First-principles data

gas-phase dissociation Ru(C4H6)(CO)⁻ → Ru(CO)⁻ + 1,3-C4H6, ligand: butadiene; ωB97M-V//ωB97X-D3(BJ) (remark: not checked against measurements); 0 K dissociation energy: 2.39 eV
bare Si(100)-p(2x2) slab with buckled dimers compared with an amorphous HfO<sub>2</sub> slab terminated by 6.7 OH per nm², initial uptake of methylsilane with no inhibitor, p<sub>precursor</sub> = 10 Pa; transition-state theory on r2SCAN+rVV10 (no better than guessing on published processes) (remark: this method missed its lab check on sticking probabilities; first steps on ideal surfaces, not a film's selectivity; one patch of a glass that a learned potential made; the limits are for a further step that takes 1 s or no time; this approach missed its lab check on selectivity; uptake on bare Si may be too low); lower bound for the base-10 logarithm of the ratio of uptake rates on clean, unterminated Si versus HfO<sub>2</sub> at 600 °C: 1.8; log₁₀ of the bare Si to HfO<sub>2</sub> uptake-rate ratio at 600 °C (upper limit): 2.9
α-quartz silicon dioxide [No. 154], N substituting for O adjacent to S substituting for O, q = 0, point group C1; HSE06 at r2SCAN's lattice; average distance between the defect N atom and 2 neighboring Si atoms: 1.685 Å
indium gallium zinc oxide (ZnInGaO<sub>4</sub>) [No. 160], Fe substituting for In, ordered structure, neutral defect, 5 unpaired electrons, directionally averaged; PBEsol (partly with r2SCAN force constants) + T-matrix and Boltzmann transport (remark: the same calculation in r2SCAN missed its lab check; leaves out scattering by the defect's spin or reorientation; the real, disordered material conducts heat much less well); defect concentration n<sub>d</sub> that lowers κ<sub>L</sub> by 10% at room temperature: 2.3e+20 cm^-3
(01-12) InF<sub>3</sub> surface, reaction In* + 3 F* + Si(CH3)3(OCH3)(g) → In vacancy + InF2(OCH3)(g) + SiF(CH3)3(g) at a top In atom (originally bonded to 6 F), lateral cell area of 1.17 nm²; rev-vdW-DF2//r2SCAN+rVV10 (remark: r2SCAN+rVV10 missed its lab check on which materials etch); overall reaction energy per atom removed: 4.03 eV
additional Al atom in F-doped silica glass (SiOF) with 7% F, E<sub>F</sub> = E<sub>g</sub>/2 above the VBM; PBEsol on r2SCAN geometries (remark: not checked against measurements; the glass is a bond-switching model); ground-state charge state: 1 e
hexagonal wurtzite GaN having Zn on 12.5% of its cation sites and compensating vacancies on 4.17% of its N sites, σ = 0, Ga<sub>42</sub>Zn<sub>6</sub>N<sub>46</sub> SQS (one configuration), homogeneous P reversal, wurtzite → h-BN-like → inverted wurtzite; PBEsol; half of the polarisation reversal 2P_s along the c-axis: 124.9 μC/cm²
elemental silver (Ag) [No. 225], H interstitial defect, most favorable position, H 6-fold coordinated by Ag, with respect to H in gaseous H<sub>2</sub>; r²SCAN; dissolution energy neglecting zero-point vibrations: 0.74 eV; ZPE-corrected solution energy: 0.69 eV
cobalt (Co) [No. 194], freestanding [10-10]-oriented nanowire, 0.56 nm in diameter,, 10 atoms per period; RPBE on rescaled PBEsol geometries (remark: a lower magnetic state may have been missed); electronic density of states at the Fermi energy, N(E<sub>F</sub>): 1.13 states/(eV atom)
pristine (100) surface of TiN, reaction Ru(tmm)(CO)3 → Ru(tmm)(CO)2* + CO* (Ru(tmm)(CO)3 = tricarbonyl(trimethylenemethane)ruthenium) at a full inhibitor layer of 1-hexyne (bound by BuCCH → C6H9* + ½ H2; 5.6 per nm²), less one molecule per cell,, surface cell area 1.78 nm², p = 10 Pa; transition-state theory on rev-vdW-DF2//r2SCAN+rVV10 (remark: not checked against measurements; a higher saddle may lie on the way; no saddle was found; the products lie above the transition state; with estimated vibrations); log10 of the forward rate per site in s⁻¹ at 250 °C, ignoring the reverse reaction: -2.8
PtAg3 [Pm-3m]; RPBE (remark: not checked against measurements); Sharvin conductance per unit area through the (001) plane: 0.660 ×10¹⁵ S/m²; Sharvin conductance per unit area through the (110) plane: 0.692 ×10¹⁵ S/m²; Sharvin conductance per unit area through the (111) plane: 0.680 ×10¹⁵ S/m²; mean ballistic G/A, averaged over all planes: 0.671 ×10¹⁵ S/m²
AlCl adsorbed on Rh(211); rev-vdW-DF2 (remark: this method missed its lab check); adsorbate binding energy (negative = attractive): -4.04 eV; formation energy E<sub>f</sub> with respect to solid aluminum and gaseous HCl and H<sub>2</sub>: -3.65 eV